Relaxed structures from a DFT study of Cl on P's site in GaP (F-43m)

They can include metastable forms, forms that only their symmetry keeps from distorting, and reference structures, such as a clean host or a free molecule. Many lattices were held, and may come from another functional. Learned potentials proposed many of the starting structures, and made any amorphous part.

A supercell with the defect (1 Cl, 108 Ga and 107 P atoms), relaxed in r2SCAN:
216
Lattice="0 0 16.3558 0 16.3559 0 -16.3559 0 0" pbc="T T T"
Ga -10.911 0.003 0.004
Ga -5.45 0.013 0.015
Ga -13.624 2.744 0.005
Ga -10.902 5.443 -0.001
Ga -0.003 5.453 0.003
Ga -10.92 10.927 0
Ga -0.002 10.858 0.004
Ga -8.178 13.635 0
Ga -0.402 0.245 0.405
P -4.104 1.432 1.319
P -14.976 1.436 1.407
P -9.541 1.361 1.363
P -12.259 4.098 1.371
P -6.823 4.097 1.355
P -1.363 4.091 1.363
P -14.984 6.813 1.364
P -9.541 6.796 1.363
P -4.097 6.813 1.363
P -12.226 9.502 1.355
P -6.857 9.502 1.371
P -1.363 9.508 1.363
P -14.902 12.156 1.354
P -4.18 12.154 1.373
P -9.541 12.275 1.363
Cl -1.367 14.036 1.362
P -12.277 14.994 1.366
P -6.805 14.993 1.36
Ga -2.319 0.246 2.322
Ga -13.632 0.015 2.71
Ga -8.17 0.003 2.722
Ga -10.904 2.722 2.728
Ga -5.457 2.742 2.722
Ga -8.18 5.443 2.727
Ga -13.599 5.48 2.733
Ga -2.722 5.453 2.723
Ga -16.344 8.163 2.738
Ga -10.866 8.172 2.735
Ga -5.46 8.166 2.731
Ga -13.559 10.829 2.744
Ga -8.162 10.928 2.726
Ga -2.722 10.858 2.723
Ga -10.904 13.635 2.726
Ga -5.386 13.688 2.727
Ga -16.298 2.809 2.783
Ga -16.131 13.283 2.951
P -3.87 15.102 3.87
P -12.271 1.36 4.095
P -6.791 1.354 4.077
P -1.318 1.436 4.104
P -9.532 4.074 4.094
P -4.088 4.097 4.088
P -14.951 4.158 4.13
P -12.235 6.826 4.103
P -6.821 6.806 4.094
P -1.362 6.813 4.097
P -14.975 9.516 4.107
P -4.098 9.525 4.098
P -9.52 9.56 4.093
P -12.256 12.261 4.094
P -6.778 12.3 4.071
P -15.005 14.994 4.077
P -9.535 14.995 4.086
P -1.372 12.156 4.18
Ga -5.332 16.329 5.333
Ga -0.016 0.015 5.45
Ga -8.162 2.707 5.45
Ga -5.447 10.92 5.447
Ga -8.155 13.64 5.444
Ga -2.729 13.688 5.387
Ga -10.901 -0.001 5.451
Ga -13.621 2.735 5.461
Ga -2.721 2.743 5.457
Ga -10.889 5.443 5.46
Ga -5.453 5.447 5.454
Ga -16.348 5.479 5.482
Ga -13.609 8.168 5.474
Ga -8.172 8.183 5.454
Ga -2.73 8.165 5.461
Ga -16.338 10.829 5.523
Ga -10.888 10.91 5.464
Ga -13.624 13.624 5.458
P -14.986 1.36 6.81
P -9.534 1.355 6.814
P -4.077 1.354 6.791
P -12.254 4.086 6.828
P -6.814 4.08 6.814
P -1.355 4.098 6.823
P -14.979 6.826 6.847
P -9.534 6.818 6.818
P -4.094 6.806 6.821
P -12.255 9.55 6.827
P -6.809 9.552 6.809
P -14.988 12.261 6.826
P -9.526 12.282 6.814
P -4.071 12.3 6.778
P -12.266 14.992 6.816
P -6.756 15.014 6.756
P -1.36 14.994 6.805
P -1.371 9.502 6.856
Ga -13.631 -0.001 8.181
Ga -2.722 0.003 8.17
Ga -16.354 2.722 8.178
Ga -10.897 2.716 8.185
Ga -5.449 2.707 8.162
Ga -13.622 5.443 8.193
Ga -8.176 5.448 8.176
Ga -2.727 5.443 8.18
Ga -16.347 8.172 8.216
Ga -10.899 8.177 8.183
Ga -5.454 8.183 8.172
Ga -13.619 10.91 8.194
Ga -8.176 10.908 8.175
Ga -2.726 10.927 8.162
Ga -10.899 13.632 8.183
Ga -5.445 13.64 8.155
Ga 0 13.636 8.177
Ga -8.152 16.346 8.152
P -12.268 1.355 9.548
P -6.814 1.355 9.534
P -1.363 1.361 9.541
P -14.988 4.074 9.549
P -9.541 4.088 9.541
P -4.094 4.074 9.533
P -12.264 6.818 9.548
P -6.817 6.818 9.534
P -1.363 6.796 9.541
P -9.541 9.548 9.541
P -4.093 9.559 9.521
P -6.814 12.282 9.526
P -1.363 12.275 9.54
P -14.996 14.995 9.547
P -9.542 15.004 9.541
P -4.086 14.995 9.535
P -14.989 9.56 9.562
P -12.268 12.282 9.556
Ga -5.45 -0.001 10.901
Ga -0.004 0.003 10.912
Ga -13.632 2.707 10.92
Ga -8.185 2.715 10.897
Ga -2.728 2.722 10.904
Ga -10.906 5.448 10.906
Ga -5.459 5.442 10.889
Ga 0.001 5.443 10.902
Ga -13.628 8.183 10.91
Ga -8.183 8.177 10.899
Ga -2.735 8.17 10.866
Ga -10.906 10.908 10.906
Ga -5.463 10.91 10.888
Ga 0 10.928 10.92
Ga -13.638 13.64 10.927
Ga -8.183 13.632 10.898
Ga -2.727 13.635 10.904
Ga -10.931 16.346 10.931
P -4.103 6.825 12.236
P -1.355 9.502 12.225
P -15.005 1.354 12.291
P -9.548 1.355 12.267
P -4.095 1.36 12.272
P -12.268 4.08 12.268
P -6.828 4.086 12.254
P -1.371 4.098 12.259
P -14.987 6.806 12.26
P -9.548 6.818 12.264
P -6.826 9.549 12.255
P -12.273 9.553 12.273
P -15.011 12.301 12.304
P -9.556 12.282 12.267
P -4.094 12.261 12.255
P -12.326 15.014 12.326
P -6.817 14.992 12.265
P -1.366 14.993 12.276
Ga -8.181 -0.001 13.631
Ga -2.711 0.013 13.632
Ga -10.92 2.707 13.632
Ga -5.461 2.734 13.621
Ga -0.004 2.742 13.625
Ga -13.628 5.448 13.628
Ga -8.193 5.442 13.622
Ga -2.733 5.478 13.601
Ga -16.351 8.166 13.621
Ga -10.91 8.183 13.628
Ga -5.473 8.167 13.609
Ga -2.744 10.828 13.558
Ga -13.635 10.92 13.635
Ga -8.194 10.91 13.618
Ga -10.927 13.64 13.637
Ga -5.46 13.624 13.622
Ga 0.001 13.688 13.696
Ga -13.75 16.329 13.75
P -1.353 12.154 14.902
P -12.29 1.354 15.005
P -6.81 1.36 14.986
P -1.406 1.433 14.977
P -14.993 4.097 14.994
P -9.549 4.074 14.988
P -4.129 4.156 14.953
P -12.26 6.806 14.988
P -6.846 6.825 14.979
P -1.363 6.814 14.985
P -14.984 9.525 14.984
P -4.108 9.515 14.974
P -9.561 9.559 14.989
P -12.303 12.3 15.01
P -6.826 12.261 14.987
P -9.547 14.995 14.995
P -4.078 14.991 15.004
P -15.212 15.101 15.212
Ga -2.955 13.278 16.127
Ga -2.782 2.806 16.3
Ga -5.481 5.478 16.349
Ga -8.216 8.17 16.347
Ga -2.738 8.163 16.344
Ga -5.524 10.828 16.338
Ga -8.178 2.722 16.354
Ga -13.621 8.165 16.352
Ga -13.695 13.688 16.354
